Simulation summary

- amorphous InGaZnO<sub>4</sub> cooled from the melt at 270 K/ps, O atom (bonded to 1 In, 1 Ga and 2 Zn; 3.00 Å from the defect) at an O vacancy (charge 0; the missing O was bonded to 2 In and 1 Zn; nearest metals Zn at 1.7 Å, In at 1.9 Å, In at 2.4 Å, Zn at 2.9 Å and Zn at 3.1 Å): LAK on r2SCAN geometries (remark: such values missed their lab check; a learned potential made the glass; the sign means little, as η is near 1) C_Q (e²qQ/h) of ¹⁷O -2.04 MHz